Simulation summary

At the r2SCAN+rVV10 on r2SCAN geometries level, Mo interstitial in a-Ga2O3 (net charge +5, Fermi energy at midgap, cell average over ground-state sites) (remark: not checked against measurements; a learned potential made the glass; charge or spin leaves the guest in some cells) shows an E_sol vs. bulk Mo of -2.81 eV and a solution energy relative to an isolated Mo atom of -8.80 eV.

At the DFT (r2SCAN) level, In on N's site in Ti2AlN (space group P63/mmc) (remark: not checked against measurements) shows a defect formation energy of dissolved In, chemical potentials set by bulk In and N2 of 10.86 eV.

According to optB86b-vdW on r2SCAN geometries, Pt_Nb in Nb2N (space group No. 162) (remark: not checked against measurements) has a solution energy of Pt relative to bulk Pt and bulk Nb of 2.39 eV.

At the optB86b-vdW on r2SCAN geometries level, Sn on Ta's site in TaN (space group P-62m) (the lowest of the inequivalent sites) (remark: not checked against measurements; may not be converged with the cell's size) shows a solution energy of Sn relative to bulk Sn and bulk Ta of 3.96 eV.

At the PBEsol on rescaled r2SCAN geometries level, O bound to the Si vacancy in NiSi2 (space group No. 225) (O coordinated by 1 Si and 2 Ni, vacancy formation energy included, O referenced to O2 gas and removed Si to elemental Si) (remark: not checked against measurements) shows a solution energy E_sol excluding zero-point energy of -0.58 eV and an impurity solution energy after r2SCAN zero-point correction of -0.55 eV.

At the DFT (r2SCAN) level, an extra Ta atom in amorphous Ru72B28 (relaxed from the largest voids, mean over sites) (remark: not checked against measurements; a learned potential made the glass) shows an E_sol vs. bulk Ta of -0.35 eV.

At the DFT (r2SCAN) level, interstitial Fe in V2N (space group P-31m) (remark: not checked against measurements) shows an E_sol(Fe) vs. bulk Fe of 3.93 eV.

According to DD-PBE0 on r2SCAN geometries, an extra Bi atom in porous organosilicate glass (SiCOH) with two methyl groups to three Si (charge +1, Fermi level at mid-gap, mean over cells' lowest sites) (remark: not checked against measurements; the glass is a bond-switching model) has a solution energy relative to an isolated Bi atom of 0.32 eV.

According to optB86b-vdW on r2SCAN geometries, Pd_Al in Al3Ru2 (space group No. 139) (most favorable crystallographically distinct site, rich conditions limited only by the pure elements or spontaneous vacancies, no other intermetallics or compounds included) (remark: not checked against measurements) has a solution energy of Pd under Ru-rich conditions, relative to bulk Pd of 0.42 eV and a solution energy of Pd under Al-rich conditions, relative to bulk Pd of 1.53 eV.

According to PBEsol on rescaled r2SCAN geometries, I bound to the Si vacancy in RhSi (space group No. 62) (I coordinated by 6 Rh and 4 Si, vacancy formation energy included, I referenced to I2 gas and removed Si to elemental Si) (remark: not checked against measurements) has a solution energy E_sol excluding zero-point energy of 3.55 eV and an impurity solution energy after r2SCAN zero-point correction of 3.58 eV.

According to DFT (r2SCAN), Pd_i in Ti2N (space group No. 136) (remark: not checked against measurements) has an E_sol(Pd) vs. bulk Pd of 3.76 eV.

According to optB86b-vdW on r2SCAN geometries, Zr on Mo's site in Mo2C (space group Pbcn) (remark: not checked against measurements) has a solution energy of Zr relative to bulk Zr and bulk Mo of -0.85 eV.

At the DD-PBE0 on r2SCAN geometries level, an extra Mo atom in amorphous sp²-bonded BN (charge +2, Fermi level at mid-gap, mean over cells' lowest sites) (remark: not checked against measurements; the glass is a bond-switching model; the glass settled further in some cells) shows a solution energy relative to an isolated Mo atom of -2.75 eV.

According to PBEsol on r2SCAN geometries, Cd_Si in TaSi2 (space group No. 180) (remark: not checked against measurements) has a solution energy of Cd relative to bulk Cd and bulk Si of 2.18 eV.

At the r2SCAN+rVV10 on rescaled r2SCAN geometries level, C_i in HfN (space group No. 225) (stablest configuration, C reservoir: diamond) (remark: not checked against measurements) shows a solution energy E_sol excluding zero-point energy of 4.10 eV.

According to PBEsol on rescaled r2SCAN geometries, F_i in NbN (space group No. 187) (energetically preferred site, F with 3 Nb and 6 N neighbors, HF as the F source, H2 released) (remark: not checked against measurements) has a solution energy E_sol excluding zero-point energy of 3.74 eV and an impurity solution energy after r2SCAN zero-point correction of 3.74 eV.

At the PBEsol on r2SCAN geometries level, K interstitial in a-W2C (relaxed from the largest voids, site-averaged) (remark: not checked against measurements; a learned potential made the glass; an estimate, as the glass settled further at some sites) shows an E_sol vs. bulk K of 5.22 eV.

At the RPBE on r2SCAN geometries level, Sn on N's site in TiN (space group Fm-3m) (rich limits set by the pure elements or spontaneous vacancies, ignoring other compounds) (remark: not checked against measurements) shows a solution energy of Sn under Ti-rich conditions, relative to bulk Sn of 8.42 eV and a solution energy of Sn under N-rich conditions, relative to bulk Sn of 10.19 eV.

According to DFT (r2SCAN), Cl_i in WSi2 (space group No. 139) (energetically preferred site, Cl with 2 W and 6 Si neighbors, HCl as the Cl source, H2 released) (remark: not checked against measurements) has a solution energy E_sol excluding zero-point energy of 9.86 eV and a heat of solution with zero-point correction of 9.88 eV.

According to r2SCAN on r2SCAN+rVV10 geometries, one N2 molecule in GeSe2 glass (lowest-energy solute site in one amorphous cell, centred 3.3 Å from the nearest atom of the solute-free host, minimum solute–host separation r(N–Se) = 3.42 Å) (remark: not checked against measurements; a learned potential made the glass) has an energy of solution from the gas phase (negative if energetically favourable) of 0.02 eV.

At the DD-PBE0 on r2SCAN geometries level, Pd interstitial in a-Si3N4 (net charge +1, Fermi energy at midgap, cell average over ground-state sites) (remark: not checked against measurements; a learned potential made the glass; the guest binds to a flaw of the glass in some cells) shows a solution energy relative to an isolated Pd atom of -1.41 eV.

At the PBEsol on r2SCAN geometries level, Ag_i in Pd2Si (space group No. 189) (remark: not checked against measurements) shows an E_sol(Ag) vs. bulk Ag of 1.05 eV.

At the PBEsol on r2SCAN geometries level, Ir interstitial in a-WO3 (net charge +1, Fermi energy at midgap, cell average over ground-state sites) (remark: not checked against measurements; a learned potential made the glass; charge or spin leaves the guest in some cells) shows an E_sol vs. bulk Ir of 0.73 eV and a solution energy relative to an isolated Ir atom of -7.65 eV.

At the PBEsol on r2SCAN geometries level, Cd_Al in AlRu (space group No. 221) (chemical-potential range limited by precipitation of the pure elements or by vacancies forming spontaneously, without other compounds as competing phases) (remark: not checked against measurements) shows a solution energy of Cd under Ru-rich conditions, relative to bulk Cd of 1.65 eV and a solution energy of Cd under Al-rich conditions, relative to bulk Cd of 2.91 eV.

According to DFT (r2SCAN), Fe on Mo's site in MoP (space group P-6m2) (rich limits set by the pure elements or spontaneous vacancies, ignoring other compounds) (remark: not checked against measurements) has a solution energy of Fe under Mo-rich conditions, relative to bulk Fe of 1.41 eV and a solution energy of Fe under P-rich conditions, relative to bulk Fe of 0.00 eV.

At the DFT (r2SCAN) level, Sb interstitial in a-W36Si14N50 (relaxed from the largest voids, site-averaged) (remark: not checked against measurements; a learned potential made the glass; the glass settled further at some sites) shows an E_sol vs. bulk Sb of 1.35 eV.

According to RPBE on r2SCAN geometries, B interstitial in a-TaB2 (relaxed from the largest voids, site-averaged) (remark: not checked against measurements; a learned potential made the glass) has an E_sol vs. bulk B of 0.38 eV.

At the RPBE on rescaled r2SCAN geometries level, B_i in Ta (space group No. 229) (lowest-energy site, B coordinated by 6 Ta, B from B2H6 with H2 released) (remark: the same calculation in r2SCAN missed its lab check on heats of solution) shows a solution energy E_sol excluding zero-point energy of 0.12 eV and an impurity solution energy after r2SCAN zero-point correction of -0.18 eV.

According to r2SCAN+rVV10 on rescaled r2SCAN geometries, interstitial Br in IrSi (space group Pnma) (most stable site, Br taken from HBr with release of H2) (remark: not checked against measurements; the lowest interstitial has a host atom off its site, which may take a high barrier to reach; the small cell strains the interstitial, raising its energy) has a solution energy E_sol excluding zero-point energy of 6.26 eV and an impurity solution energy after r2SCAN zero-point correction of 6.27 eV.

At the PBEsol on r2SCAN geometries level, Sc_Si in ZrSi2 (space group No. 63) (lowest-energy inequivalent site) (remark: not checked against measurements) shows a solution energy of Sc relative to bulk Sc and bulk Si of 0.89 eV.

At the optB86b-vdW on r2SCAN geometries level, Be on W's site in WN (space group Pm-3m) (rich limits set by the pure elements or spontaneous vacancies, ignoring other compounds) (remark: not checked against measurements) shows a solution energy of Be under W-rich conditions, relative to bulk Be of 1.96 eV and a solution energy of Be under N-rich conditions, relative to bulk Be of 0.87 eV.

At the PBEsol on r2SCAN geometries level, Hf interstitial in a-Ru70Ta30 (relaxed from the largest voids, site-averaged) (remark: not checked against measurements; a learned potential made the glass) shows an E_sol vs. bulk Hf of -0.57 eV and a saddle-point energy of the lowest-barrier hop relative to bulk Hf of 1.57 eV.